Computed values

CuAu2Zn4 in R-3m, rhombohedral by r²SCAN -> absorption of a small sphere in water (400 to 700 nm) 26 μm²/μm³, absorption of a small sphere in water (700 to 1350 nm) 1.5 μm²/μm³
SrRh3 in R-3m, rhombohedral by r²SCAN -> absorption of a small sphere in water (400 to 700 nm) 16 μm²/μm³, absorption of a small sphere in water (700 to 1350 nm) 3.5 μm²/μm³
Ba3Cu2Zn in P4/mmm, tetragonal by r²SCAN -> absorption of a small sphere in water (400 to 700 nm) 26 μm²/μm³, absorption of a small sphere in water (700 to 1350 nm) 13 μm²/μm³
ScMg5In6 in Immm, orthorhombic by r²SCAN -> absorption of a small sphere in water (400 to 700 nm) 9.8 μm²/μm³, absorption of a small sphere in water (700 to 1350 nm) 2.8 μm²/μm³
HfPdAg in P4/nmm, tetragonal by r²SCAN -> absorption of a small sphere in water (400 to 700 nm) 12 μm²/μm³, absorption of a small sphere in water (700 to 1350 nm) 6.8 μm²/μm³
VRh6Pt in P4/mmm by r²SCAN -> absorption of a small sphere in water (400 to 700 nm) 6.4 μm²/μm³, absorption of a small sphere in water (700 to 1350 nm) 1.8 μm²/μm³
La2Mg4NiIr in Amm2, orthorhombic by r²SCAN -> absorption of a small sphere in water (400 to 700 nm) 16 μm²/μm³, absorption of a small sphere in water (700 to 1350 nm) 5.7 μm²/μm³
Y3Ni2Ge4 in C2/m by r²SCAN -> absorption of a small sphere in water (400 to 700 nm) 17 μm²/μm³, absorption of a small sphere in water (700 to 1350 nm) 6.8 μm²/μm³
NbBeSi in Pnma, orthorhombic by r²SCAN -> absorption of a small sphere in water (400 to 700 nm) 13 μm²/μm³, absorption of a small sphere in water (700 to 1350 nm) 4.5 μm²/μm³
NdIr2Si2 in P4/nmm, tetragonal by r²SCAN -> absorption of a small sphere in water (400 to 700 nm) 17 μm²/μm³, absorption of a small sphere in water (700 to 1350 nm) 6.1 μm²/μm³
YNi2B in P6222, hexagonal by r²SCAN -> absorption of a small sphere in water (400 to 700 nm) 15 μm²/μm³, absorption of a small sphere in water (700 to 1350 nm) 4.8 μm²/μm³
Ba5Pd2Au in I4/mcm by r²SCAN -> absorption of a small sphere in water (400 to 700 nm) 32 μm²/μm³, absorption of a small sphere in water (700 to 1350 nm) 7.4 μm²/μm³
CaFe6Ge6 in P6/mmm, hexagonal by r²SCAN -> absorption of a small sphere in water (400 to 700 nm) 12 μm²/μm³, absorption of a small sphere in water (700 to 1350 nm) 4.5 μm²/μm³
Y2Ni2Al in Cmmm by r²SCAN -> absorption of a small sphere in water (400 to 700 nm) 19 μm²/μm³, absorption of a small sphere in water (700 to 1350 nm) 5.7 μm²/μm³
SrRhIrSn2 in P4/nmm, tetragonal by r²SCAN -> absorption of a small sphere in water (400 to 700 nm) 26 μm²/μm³, absorption of a small sphere in water (700 to 1350 nm) 5.4 μm²/μm³
Y5Ir4Au in P4/mmm by r²SCAN -> absorption of a small sphere in water (400 to 700 nm) 25 μm²/μm³, absorption of a small sphere in water (700 to 1350 nm) 4.1 μm²/μm³
Y4AlGe3 in Pmm2, orthorhombic by r²SCAN -> absorption of a small sphere in water (400 to 700 nm) 13 μm²/μm³, absorption of a small sphere in water (700 to 1350 nm) 8.1 μm²/μm³
Hf5Ir3 in P63/mcm, hexagonal by r²SCAN -> absorption of a small sphere in water (400 to 700 nm) 12 μm²/μm³, absorption of a small sphere in water (700 to 1350 nm) 4.4 μm²/μm³
TiNiIr in P63/mmc by r²SCAN -> absorption of a small sphere in water (400 to 700 nm) 7.3 μm²/μm³, absorption of a small sphere in water (700 to 1350 nm) 4.2 μm²/μm³
VCrCo2 in P4/mmm, tetragonal by r²SCAN -> absorption of a small sphere in water (400 to 700 nm) 8.5 μm²/μm³, absorption of a small sphere in water (700 to 1350 nm) 4.0 μm²/μm³
PdCu4Al5 in P4/mmm, tetragonal by r²SCAN -> absorption of a small sphere in water (400 to 700 nm) 11 μm²/μm³, absorption of a small sphere in water (700 to 1350 nm) 3.3 μm²/μm³
Y6Si2AsSe3 in C2/m, monoclinic by r²SCAN -> absorption of a small sphere in water (400 to 700 nm) 15 μm²/μm³, absorption of a small sphere in water (700 to 1350 nm) 5.7 μm²/μm³
Pd12GaSn3 in P4/mmm, tetragonal by r²SCAN -> absorption of a small sphere in water (400 to 700 nm) 13 μm²/μm³, absorption of a small sphere in water (700 to 1350 nm) 2.6 μm²/μm³
Ti3TaC2N2 in R-3m by r²SCAN -> absorption of a small sphere in water (400 to 700 nm) 25 μm²/μm³, absorption of a small sphere in water (700 to 1350 nm) 7.4 μm²/μm³
Sr2Mg3In in R-3m, rhombohedral by r²SCAN -> absorption of a small sphere in water (400 to 700 nm) 32 μm²/μm³, absorption of a small sphere in water (700 to 1350 nm) 4.6 μm²/μm³
NiCuAl in Cmcm, orthorhombic by r²SCAN -> absorption of a small sphere in water (400 to 700 nm) 26 μm²/μm³, absorption of a small sphere in water (700 to 1350 nm) 4.1 μm²/μm³
Ru2VIn in P4/mmm by r²SCAN -> absorption of a small sphere in water (400 to 700 nm) 6.8 μm²/μm³, absorption of a small sphere in water (700 to 1350 nm) 2.5 μm²/μm³
AgZn4In in F-43m by r²SCAN -> absorption of a small sphere in water (400 to 700 nm) 5.7 μm²/μm³, absorption of a small sphere in water (700 to 1350 nm) 1.4 μm²/μm³
MnRhS4 in P21/c, monoclinic by r²SCAN -> absorption of a small sphere in water (400 to 700 nm) 9.9 μm²/μm³, absorption of a small sphere in water (700 to 1350 nm) 2.4 μm²/μm³
HfCo2SiB in I4mm by r²SCAN -> absorption of a small sphere in water (400 to 700 nm) 17 μm²/μm³, absorption of a small sphere in water (700 to 1350 nm) 5.0 μm²/μm³
Ta3Nb4Ru in P4/mmm, tetragonal by r²SCAN -> absorption of a small sphere in water (400 to 700 nm) 13 μm²/μm³, absorption of a small sphere in water (700 to 1350 nm) 3.6 μm²/μm³
HgAs2 in C2/m, monoclinic by r2SCAN+rVV10 -> absorption of a small sphere in water (400 to 700 nm) 8.3 μm²/μm³, absorption of a small sphere in water (700 to 1350 nm) 2.7 μm²/μm³